With PBEsol ΔSCF on r²SCAN+rVV10 geometries, we obtain for an As atom (bonded to 3 H, and to Ni of the surface) of intact adsorbed AsH3 on bare NiAl(110) surface (coverage 1.08 per nm²) (remark: not checked against measurements; at best metastable, as a reacted form is lower) an As 3d5/2 binding energy shift relative to As bonded to 3 H in gas-phase AsH3, with the work function of the adsorbate-free surface added of -1.54 eV.
With transition-state theory on ωB97M-V//r²SCAN+rVV10, we obtain for PH3 adsorbed on amorphous Si3N4 with 4.3 NH2 and 4.3 NH per nm² (1.16 nm² cell) (remark: not checked against measurements; one patch of a glass that a learned potential made; the slab has a lower form) an Arrhenius E_des for intact molecular desorption at 250 °C of 0.25 eV, a base-10 logarithm of the rate constant for desorption of the intact molecule in s⁻¹ at 150 °C of 11.9, a base-10 logarithm of the rate constant for desorption of the intact molecule in s⁻¹ at 250 °C of 12.5, a base-10 logarithm of the rate constant for desorption of the intact molecule in s⁻¹ at 350 °C of 12.9 and a base-10 logarithm of the rate constant for desorption of the intact molecule in s⁻¹ at 450 °C of 13.1.
Calculations on the splitting of Si(GeH3)2(OH)-SiH3 (a cluster standing in for SiGe) at its Si-Si bond by HF in water (3 further explicit waters, etchant at 1 mol/L, associative path) with LC-ωPBE-D3(BJ)/SMD//B3LYP-D4 (remark: this method missed its lab check) yield a ΔG‡ at 25 °C (maximum rise in G from the reactants or any prior minimum) of 111.8 kJ/mol and a log10 k (Eyring, per bond, k in s⁻¹, 25 °C, 1 M etchant) of -6.8.
Calculations on a Ge substitutional on Ti in anatase titanium dioxide (I41/amd, No. 141) (charge +1, spin 1/2, about Cs symmetry, nucleus: O with 3 Ti at 1.92 to 2.00 Å, 2.72 Å from the atom with the most spin, mean of 2 alike) with HSE06 yield an isotropic part of the ¹⁷O hyperfine tensor of -8.41 MHz, a ¹⁷O anisotropic hfi parameter (A∥ − a)/2 of -6.59 MHz, an electric quadrupole interaction constant eQV_zz/h of O-17 of -1.17 MHz, an asymmetry parameter η of 0.83, a spin density integrated over the atom's Voronoi cell of 0.037 electrons and a local s-channel spin population (PAW-sphere projection) of 0.001 electrons.
With r2SCAN, we obtain for a Ga atom (bonded to 4 O at 1.80 to 1.91 Å) (the lower in coupling of 2 such) in amorphous InGaZnO4 cooled from the melt at 270 K/ps (defect-free, quenched sample 7) (remark: such values missed their lab check; a learned potential made the glass) a ⁷¹Ga quadrupolar coupling constant C_Q of 22.2 MHz and an electric field gradient asymmetry parameter of 0.29.
With r²SCAN+rVV10, we obtain for the etch step CHF3(g) → CHF2 (on 1 Si) + F (on 1 Si) (CHF3 breaking its C-F bond) on clean (010) surface of orthorhombic NiSi (Pnma setting with b < a and b < c) (1.13 nm² cell) (remark: not checked against measurements; the surface is metastable, as it has a lower form) an initial-state adsorption energy E_ads (negative values indicate binding) of -0.26 eV and an energy change from the separated reactants to the product of -2.50 eV.
Calculations on a Si atom (in Cl3H2HfO3Si; bonded to O and 3 Cl) of the adsorbed product of the step Hf-O-H* + SiCl4 → Hf-O-SiCl3* + HCl (earlier: HfCl4 binds at O-H and loses Cl as HCl, then H2O replaces the grafted group's Cl with OH, releasing HCl (three times)) on α-cristobalite SiO2 (101) with silanol number α_OH = 4.9 nm⁻² (single silanols) (coverage 0.61 per nm²) with HSE06 ΔSCF on r²SCAN+rVV10 geometries (remark: its lab check passed, but had no case like this; the product may have lower forms) yield a Si 2p3/2 BE (vs. E_vac of the adsorbate-free surface, one-point calibration to experiment) of 108.99 eV and a Si 2p3/2 relative binding energy (substrate line set to zero) of 0.30 eV.
With HSE06 ΔSCF on r²SCAN+rVV10 geometries, we obtain for an O atom (in C6H17HfN2O; bonded to H and Hf, and to Hf of the surface) of the adsorbed product of the step O-Hf(NEtMe)3* + H2O → O-Hf(NEtMe)2(OH)* + HNEtMe (earlier: Hf(NEtMe)4 binds at O-H and loses NEtMe as HNEtMe) on hydroxylated m-HfO2(001) at a bridging OH coverage of 7.6 nm⁻² (coverage 0.95 per nm²) (remark: its lab check passed, but had no case like this; the product may have lower forms) an O 1s BE (vs. E_vac of the adsorbate-free surface, one-point calibration to experiment) of 536.93 eV and an O 1s relative binding energy (substrate line set to zero) of 1.62 eV.
With PBEsol on rescaled r²SCAN geometries, we obtain for a free-standing [110] NW (diameter 0.8 nm) of tantalum arsenide (TaAs) (I41md, No. 109) (14 atoms per repeat, as Ta7As7, 300 K, current along the wire) (remark: not checked against measurements; partly reconstructed from the ideal cut; very sensitive to the Fermi level) a G_ball (ΔE_F = -0.2 eV) of 1.59 G₀, a G_ball (ΔE_F = -0.1 eV) of 1.20 G₀, a G_ball (ΔE_F = +0.1 eV) of 2.44 G₀ and a G_ball (ΔE_F = +0.2 eV) of 2.78 G₀.
With optB88-vdW//rev-vdW-DF2, we obtain for the surface reaction SiH3CH3* → SiH2CH3* + H* on the Si-terminated MnP-type RhSi(011) surface (axes b < a < c) (remark: not checked against measurements) a reaction energy with each species adsorbed separately of -1.02 eV.
Calculations on an O atom (bonded to 2 In and 1 Zn at 1.80 to 2.14 Å) in amorphous In-Ga-Zn oxide (In:Ga:Zn = 4:2:3) (defect-free, quenched sample 1) with r²SCAN with semicore states (remark: such values missed their lab check; a learned potential made the glass) yield a ¹⁷O C_Q of 5.70 MHz.
With HSE06 on r²SCAN geometries, we obtain for an O atom (bonded to 3 Ga; 3.41 Å from the defect) at an O vacancy holding two H (charge 0; as two H on metals; the missing O was bonded to 3 Ga; nearest metals Ga at 1.6 Å, Ga at 1.8 Å, Ga at 2.7 Å, Ga at 2.8 Å and Ga at 3.4 Å) in amorphous Ga2O3 (remark: such values missed their lab check; a learned potential made the glass) a ¹⁷O C_Q of 5.28 MHz.